First-principles data

DFT (r2SCAN) predicts that PtSrF6 (space group R-3m) has a volume per atom of 13.3 Å³/atom.

r2SCAN+rVV10 gives BiGaInCa (space group Pmmm) a mean atoms-in-molecules (AIM) charge on Ca of 1.33 e, a mean atoms-in-molecules (AIM) charge on In of -0.15 e, a mean atoms-in-molecules (AIM) charge on Ga of -0.35 e and a mean atoms-in-molecules (AIM) charge on Bi of -0.83 e.

DFT (r2SCAN) predicts that GaInPd2Mg4 (space group P-6m2) has a Ga NQCC (absolute value) of 53.3 MHz and a highest Ga NQR frequency of 26.7 MHz.

DFT (r2SCAN) gives Al8IrLa2 (space group P4/mmm) an unscreened Drude plasma energy of 4.58 eV, a minimum Drude plasma frequency over polarization directions of 3.04 eV, a lowest plasmon frequency of 14.69 eV, a plasmonic FOM (−Re ε/Im ε) at 633 nm of 0.02, a solar absorptivity of the opaque material of 40 % and a VLT (10 nm film) of 18 %.

DFT (r2SCAN) predicts that USc2Tl3S6 (space group C2/m) has a mean atoms-in-molecules (AIM) charge on Tl of 0.60 e, a mean atoms-in-molecules (AIM) charge on Sc of 1.86 e, a mean atoms-in-molecules (AIM) charge on U of 1.98 e and a mean atoms-in-molecules (AIM) charge on S of -1.25 e.

DFT (r2SCAN) gives AlZr3O (space group Cmcm) an Im ε_inter at ħω = 3 eV of 13 and an Im ε_inter at ħω = 5 eV of 7.5.

DFT (r2SCAN) gives Rh3ScSb2 (space group C2/m) a Sc 3d orbital occupancy per atom of 1.8, an occupied Sc 3d band centre relative to E_F of -2.41 eV, a Rh 4d orbital occupancy per atom of 8.5, an occupied Rh 4d band centre relative to E_F of -2.71 eV, a Sb 5s orbital occupancy per atom of 1.5 and an occupied Sb 5s band centre relative to E_F of -10.65 eV.

r2SCAN+rVV10 gives C21H13CdNO4 (space group P-1) an effective mass of electrons at an angle of 8° to [111] of 5.6 m₀, a conduction-band effective mass at 10° from the a axis of 14 m₀ and an effective mass of electrons at an angle of 11° to [01−1] of 28 m₀.

r2SCAN+rVV10 predicts that InScZnSe3 (space group Cmcm) has a Sc NQCC (absolute value) of 10.1 MHz, a highest Sc NQR frequency of 2.15 MHz, an indium electric field gradient (V_zz) of 0.97 ×10²¹ V/m², a η of the EFG at In of 0.13, an In NQCC (absolute value) of 18.2 MHz and a highest In NQR frequency of 3.03 MHz.

r2SCAN shifted to the HSE06 gap predicts that GaInBa2O5 (space group Cmc21) has an index of refraction along a at a wavelength of 589 nm of 1.99, a refractive index along the b axis at 589 nm of 1.94 and a refractive index n_c at 589 nm of 1.95.

r2SCAN+rVV10 gives C17H12F4O (space group P-1) a volume per atom of 9.6 Å³/atom.

GW (G0W0@r2SCAN) gives SnZnMgF6 (space group P312) a calculated E_g^dir of 7.10 eV, a quasiparticle renormalization factor Z at the VBM of 0.81, a spectral weight of the quasiparticle peak at the CBM of 0.85, a calculated band gap with SOC of 6.76 eV and a calculated lowest direct energy gap with spin–orbit effects of 7.07 eV.

DFT (r2SCAN) predicts that Fe3Co (space group Pmma) has a stiffness coefficient c44 of 69.1 GPa, a stiffness coefficient c55 of 131 GPa and a stiffness coefficient c66 of 129 GPa.

DFT (r2SCAN) predicts that AlGaCdS4 (space group I-4) has a distance to the convex hull of 1 meV per atom, a cohesive energy of 3.76 eV atom⁻¹ and a mass density of 3.52 g/cc.

hybrid DFT (HSE06) gives La4O4Te3 (space group Amm2) a calculated E_g of 1.47 eV.

r2SCAN+rVV10 gives LaRbTe4 (space group P4/nbm) an effective mass of electrons of 0.53 m₀.

DFT (r2SCAN) gives Ti4FeRh (space group P4/mmm) a compression modulus of 130 GPa.

DFT (r2SCAN) predicts that GaPt2Sc2 (space group C2/c) has a d_NN(Pt–Ga) of 2.56 angstrom and a d_NN(Sc–Pt) of 2.78 angstrom.

r2SCAN+rVV10 gives C3H7NS (space group P212121) a mean atoms-in-molecules (AIM) charge on C of 0.27 e, a mean atoms-in-molecules (AIM) charge on H of 0.07 e, a mean atoms-in-molecules (AIM) charge on N of -1.29 e and a mean atoms-in-molecules (AIM) charge on S of -0.03 e.

r2SCAN+U predicts that VK4F6 (space group R-3c) has an effective mass of electrons of 0.60 m₀.

DFT (r2SCAN) predicts that W2CaSrO8 (space group I-4m2) has an E(VB) − E(VB−1) of 0.00 eV.

hybrid DFT (HSE06) gives Pb2(CO3)(S2O3) (space group Pnma) a calculated E_g of 3.80 eV.

DFT (r2SCAN) gives Fe4Zr4Si7 (space group I4/mmm) a reflectance at a wavelength of 450 nm of 49 %, a reflectance at a wavelength of 550 nm of 48 %, a reflectance at a wavelength of 633 nm of 52 % and a reflectance at a wavelength of 650 nm of 52 %.

r2SCAN+U predicts that MnP2O6 (space group C2/c) has an avg. Bader vol. (Mn) of 9.9 Å3, an avg. Bader vol. (P) of 2.9 Å3 and an avg. Bader vol. (O) of 16.2 Å3.